Simulation summary

At the SCAN level, MgHgO2 (P-4m2) (remark: doubtful: it includes the strain energy of another functional's geometry) shows a formation energy of -1.56 eV/atom.
At the DFT (LDA) level, Hf2 N3 Ti1 (P-3m1) (fixed Hf2ZrN3 cell) shows a density of states within about 0.2 eV of the Fermi level of 0.363 states/eV per atom.
According to DFT-PBEsol, SnSiO4 (I-4) (on the lattice of GeSiO4) (remark: doubtful) has a hole mass (harmonic mean over directions) of 3.163 m_e.
According to DFT-PBEsol, Al1 Ga1 Sb2 (P-4m2) has a hole mass (harmonic mean over directions) of 0.097 m_e, a shear modulus (Hill average) of 30.12 GPa, a Young's modulus (Hill average) of 75.97 GPa, an elastic constant C11 of 98.77 GPa and an elastic constant C12 of 21.52 GPa.
According to DFT-PBE, C1 N1 Nb1 V1 (P3m1) has a volume of 9.9 Å³/atom.
According to PET-OMAD-S (machine-learned potential), NbIr (P4/mmm) (remark: without LO-TO splitting) has a highest zone-center phonon of 207 cm-1.
At the DFT-PBEsol level, Al1 B1 Ga2 N4 (P-42m) (+0.75% (001) biaxial strain) shows a strain normal to the (001) plane of -0.761 %.
According to DFT (LDA), Al2 P1 Sb1 (P-4m2) has a volume of 24.1 Å³/atom.
Measurements on NaCl (Fm-3m) find a band gap of 8.5 eV (rock-salt, approximate). According to WC, rock-salt NaCl has a calculated band gap of 4.98 eV.
At the DFT-PBEsol level, Br1 Na1 O3 (R3m) shows an electron effective mass of 0.60 m_e.
According to DFT-r2SCAN, VGeSi (I4mm) (on the lattice of WGeSi) has a density of states within about 0.2 eV of the Fermi level of 0.420 states/eV per atom and a mean Fermi velocity of 5.141 10⁵ m/s.
According to MACE-MPA-0 (machine-learned potential), AlBPSb (P3m1) (+2.4% uniaxial strain along [0001]) has a volume of 20.5 Å³/atom.